{"compound": "CaGdPd", "space_group": "P-62m", "method": "DFT-PBE", "atomic volume [Å3/atom]": 27.1}
{"compound": "Si: the Si(001) surface with 4 Ge added, structure 98ad65", "method": "DFT (r2SCAN)", "ΔE vs. initial structure [eV]": -2.66}